Calculated properties

[CCSD(T)//ωB97X-D3(BJ)] metathesis reaction MoCl₄ + GeH₄ → MoHCl₃ + GeH₃Cl in the gas phase (remark: not checked against measurements): reaction enthalpy ΔH_r (298 K) = 38.0 kJ mol⁻¹
[ωB97M-V//ωB97X-D3(BJ)] gas-phase formation of Mo(CH₃O)I₃ and HI from MoI₄ and CH₃OH by protonolysis (remark: this method missed its lab check on transition metals' reaction enthalpies): reaction enthalpy ΔH_r (298 K) = 12.4 kJ mol⁻¹, ΔG of reaction at 100 °C and 1 bar = 6.7 kJ mol⁻¹, ΔG of reaction at 200 °C and 1 bar = 5.3 kJ mol⁻¹, ΔG of reaction at 300 °C and 1 bar = 3.8 kJ mol⁻¹, ΔG of reaction at 400 °C and 1 bar = 2.2 kJ mol⁻¹
[r²SCAN-D4//ωB97X-D3(BJ)] Ir(Me-amd)(CO)₂(g) + H(g) → Ir(CH₃NC(CH₃)NCH₂)(CO)₂(g) + H₂(g), Me-amd: N,N'-dimethylacetamidinate (remark: the same calculation in ωB97M-V missed its lab check on transition metals' reaction enthalpies): reaction enthalpy ΔH_r (298 K) = -82.0 kJ mol⁻¹
[CCSD(T)//ωB97X-D3(BJ)] gas-phase formation of GaF₃ and C₂H₆ from Ga(C₂H₅)F₂ and HF by protonolysis: reaction enthalpy ΔH_r (298 K) = -56.7 kJ mol⁻¹
[PW6B95-D3(BJ)//ωB97X-D3(BJ)] gas-phase formation of Sn(CH₃O)₂Cl₂ and HCl from Sn(CH₃O)Cl₃ and CH₃OH by protonolysis: reaction enthalpy ΔH_r (298 K) = 56.7 kJ mol⁻¹
[PW6B95-D3(BJ)//ωB97X-D3(BJ)] the gas-phase protolysis TiCpCl3 + N2H4 → Ti(NH2NH)CpCl2 + HCl (remark: the same calculation in ωB97M-V missed its lab check on transition metals' reaction enthalpies): reaction enthalpy ΔH_r (298 K) = 14.5 kJ mol⁻¹
[PBE0-D3(BJ)//ωB97X-D3(BJ)] the gas-phase reaction Hf(MeCp)2(CH3)2 + SiF(OH)(OSiH3)2 → Hf(OSiF(OSiH3)2)(MeCp)2(CH3) + CH4, second reactant: a molecular model of a silanol beside a fluoride; surface modeled: silica (remark: not checked against measurements): reaction enthalpy ΔH_r (298 K) = -213.8 kJ mol⁻¹
[PBE0-D3(BJ)//ωB97X-D3(BJ)] gas-phase formation of Pt(CH₃S)F₅ and HF from PtF₆ and CH₃SH by protonolysis (remark: the same calculation in ωB97M-V missed its lab check on transition metals' reaction enthalpies; a species has a lower, rearranged form; strong spin-orbit coupling is left out; a species is a high-lying triplet, not what would really form): reaction enthalpy ΔH_r (298 K) = -261.8 kJ mol⁻¹
[PW6B95-D3(BJ)//ωB97X-D3(BJ)] gas-phase reaction MoOCl4 + Si(OH)3(Si(OH)3) → MoO(Si(OH)3)Cl3 + SiCl(OH)3, second reactant: a molecular model of an oxygen vacancy, which is an Si-Si bond; surface modeled: silica (remark: not checked against measurements; a species has a lower, rearranged form): reaction enthalpy ΔH_r (298 K) = -95.1 kJ mol⁻¹
[r²SCAN-D4//ωB97X-D3(BJ)] gas-phase formation of SnBrCl₃ and HCl from SnCl₄ and HBr by protonolysis: reaction enthalpy ΔH_r (298 K) = -13.5 kJ mol⁻¹
[r²SCAN-D4//ωB97X-D3(BJ)] metathesis reaction Hf(C₂H₅)Cl₃ + Zn(C₂H₅)₂ → Hf(C₂H₅)₂Cl₂ + Zn(C₂H₅)Cl in the gas phase (remark: not checked against measurements): reaction enthalpy ΔH_r (298 K) = 37.7 kJ mol⁻¹
[PBE0-D3(BJ)//ωB97X-D3(BJ)] gas-phase reaction CoCp2 + SiF(OSiH3)3 → CoCpF + Si(OSiH3)3(cyclo[CHCHCHCHCH]), second reactant: a molecular model of a fluoride; surface modeled: silica (remark: not checked against measurements): reaction enthalpy ΔH_r (298 K) = 168.0 kJ mol⁻¹
[r²SCAN-D4//ωB97X-D3(BJ)] metathesis reaction Ga(C₂H₅)₃ + SiCl(CH₃)₃ → Ga(C₂H₅)₂Cl + Si(CH₂CH₃)(CH₃)₃ in the gas phase (remark: not checked against measurements): reaction enthalpy ΔH_r (298 K) = -44.8 kJ mol⁻¹
[ωB97M-V//ωB97X-D3(BJ)] gas-phase ligand exchange Sn(N(CH3)2)4 + AlCl3 → Sn(N(CH3)2)3Cl + Al(N(CH3)2)Cl2 (remark: not checked against measurements): reaction enthalpy ΔH_r (298 K) = -46.5 kJ mol⁻¹, ΔG of reaction at 100 °C and 1 bar = -52.7 kJ mol⁻¹, ΔG of reaction at 200 °C and 1 bar = -54.7 kJ mol⁻¹, ΔG of reaction at 300 °C and 1 bar = -56.6 kJ mol⁻¹, ΔG of reaction at 400 °C and 1 bar = -58.6 kJ mol⁻¹
[PBE0-D3(BJ)//ωB97X-D3(BJ)] gas-phase insertion pathway from TiCl₄ + GeH₂ to Ti(GeH₂Cl)Cl₃ (remark: the same calculation in ωB97M-V missed its lab check on transition metals' reaction enthalpies; the bond is only partly broken in the product): reaction enthalpy ΔH_r (298 K) = -106.8 kJ mol⁻¹
[ωB97M-V//ωB97X-D3(BJ)] gas-phase formation of Ni(CH₂CHCH₂)(CH₃CH₂O) and CH₃CHCH₂ from Ni(CH₂CHCH₂)₂ and CH₃CH₂OH by protonolysis (remark: this method missed its lab check on transition metals' reaction enthalpies): reaction enthalpy ΔH_r (298 K) = 62.0 kJ mol⁻¹, ΔG of reaction at 100 °C and 1 bar = 51.0 kJ mol⁻¹, ΔG of reaction at 200 °C and 1 bar = 49.1 kJ mol⁻¹, ΔG of reaction at 300 °C and 1 bar = 47.4 kJ mol⁻¹, ΔG of reaction at 400 °C and 1 bar = 46.0 kJ mol⁻¹